compound  case  functional  remark  result
loss of one O atom from adsorbed HCOOH to the Mo(110) surface, leaving CHOH* and O*, at a fluorine precoverage of 10.7 atoms per nm²  1.12 nm² cell  harmonic transition-state theory on r2SCAN+rVV10//rev-vdW-DF2  the same calculation in rev-vdW-DF2 missed its lab check on clean surfaces' barriers; the layer has a lower arrangement that the search missed; the layer rearranges into a higher form than its reference, and a lower one may exist; the barrier may be far too high, as the top wasn't joined to the reactant; any barrier to entering the layer is left out; no saddle, as the path falls straight to the products  log10 of the reaction probability per collision from the gas (300 °C, if the layer doesn't block it) 0.0
single Ag atom adsorbed on clean GaAs(110)  unreacted with the surface  r2SCAN+rVV10  this method missed its lab check  binding energy against the free atom (positive if bound) 1.87 eV
tetragonal P42/nmc HfO$_2$ with Si substituting 6.25% of the cations  clamped to the polar phase's (001) plane at -3% biaxial strain, in its own lowest orientation, one quasi-random Hf30Si2O64 cell  r2SCAN+rVV10  not checked against measurements; the tetragonal cell is distorted, and is tetragonal only on average  mean optical permittivity 4.61
near-interfacial V_O defect with one H atom added, a-HfO$_2$ on a-In$_3$GaZn$_2$O$_8$  0.1 Å into the amorphous HfO2 from interface 1  HSE06 hybrid DFT  one site in one model; the passivant doesn't stay bonded at the defect  net spin moment (charge state +3) 0.00 μB; length of the H atom's shortest bond, to O (charge state +3) 0.962 Å; intrinsic atomic orbital (IAO) charge of the H atom (charge state +3) 0.38 e
gas-phase reaction Hacac → CH3C(O)CHC(CH2)OH + H  Hacac: acetylacetone (enol)  RPBE//PBE0-D3(BJ)  not checked against measurements  reaction enthalpy at 298 K 353.0 kJ/mol
C-doped InP (F-43m, 6.1×10²⁰ cm⁻³, 3.12% of P sites substituted)  periodic array of neutral dopants, at the undoped r2SCAN+rVV10 lattice, no spin-orbit coupling  LAK on r2SCAN geometries  not checked against measurements  Fermi level below the valence band edge (undoped host with as many holes in rigid bands) 0.166 eV; density of states at the Fermi level (undoped host with as many holes in rigid bands) 5.7e+21 per eV per cm³
amorphous InGaZnO$_4$ (a-InGaZnO$_4$)  O atom (bonded to 1 In, 1 Ga and 1 Zn; 3.73 Å from the defect) at interstitial H (charge +1; as a hydroxyl; nearest metals Ga at 2.4 Å, Zn at 2.4 Å, Zn at 2.5 Å, Zn at 2.8 Å and Ga at 2.9 Å)  r2SCAN meta-GGA  such values missed their lab check; a learned potential made the glass  quadrupole coupling C_Q of ¹⁷O -3.00 MHz; field-gradient asymmetry η 0.71
SiCl2 adsorbed on bare Cu(111)  coverage 1.14 per nm², intact  r2SCAN+rVV10  a lower site may have been missed; at best metastable, as a reacted form is lower in r2SCAN+rVV10  deformation energy of the surface 0.03 eV; deformation energy of the adsorbate 0.00 eV; interaction energy of the deformed adsorbate and surface -2.40 eV; nonlocal dispersion term of the adsorption energy -0.35 eV; zero-point energy change on adsorption 0.03 eV; highest harmonic wavenumber of the adsorbate 525 cm-1
gas-phase dissociative ionization e⁻ + GeH3(OiPr) → GeH3⁺ + OiPr + 2 e⁻  -  PBE0-D3(BJ)//ωB97X-D3(BJ)  not checked against measurements  thermochemical threshold energy at 0 K 11.57 eV
dissociative electron capture by gaseous SiHFClBr to give SiFClBr + H⁻  -  r2SCAN-D4//ωB97X-D3(BJ)  not checked against measurements  thermochemical threshold energy at 0 K 3.05 eV
rutile TiO2 with 1 Ge for Ti in 8 formula units  (110) film at 0% biaxial strain, space group C2/m, the ideal rutile cell's axes a ≤ b  PBEsol on r2SCAN+rVV10 geometries  this method missed its lab check; for one orientation of the dopants  optical permittivity along a 6.88; optical permittivity along b 6.88; optical permittivity along c 8.20
a-GaZnO (Ga:Zn = 5:1)  O atom (bonded to 3 Ga; 3.59 Å from the defect) at an O vacancy (charge 0; the missing O was bonded to 3 Ga; nearest metals Ga at 1.4 Å, Ga at 1.5 Å, Ga at 2.1 Å, Ga at 3.2 Å and Ga at 3.3 Å)  HSE06 on r2SCAN geometries  such values missed their lab check; a learned potential made the glass  quadrupole coupling C_Q of ¹⁷O 6.43 MHz